We ran rev-vdW-DF2 on atomic Cl on N-precovered Mo(110) (7.1 N/nm²) (surface cell area 1.12 nm²) (remark: the layer rearranges into a higher form than its reference, and a lower one may exist) and found that its net Bader charge on the adsorbate is -0.53 e, its work function change on adsorption is 0.01 eV and its highest harmonic wavenumber of the adsorbate is 255 cm-1.